Calculated properties

Within r2SCAN, 1T-palladium diselenide ([0001], [1-100] shear strain component = +1.5%) is found to have a computed band gap of 0.0 eV. In the lab, PdSe2 (orthorhombic, Pbca) shows a band gap of 0.4 eV (polycrystal, thermal gap, p-type).
Within CAM-B3LYP, copper nitride (Cu3N) [Pm-3m] is found to have a computed band gap of 3.7 eV. As measured, Cu3N (Pm-3m) has a band gap of 1.75 eV.
Within MN15-L, CsPbIrH6 [P3m1] (lattice fixed to that of RbPbIrH6) is found to have a computed band gap of 2.6 eV.
Within HISS, Cd2HgZnSTe3 [Amm2] is found to have a computed band gap of 0.9 eV.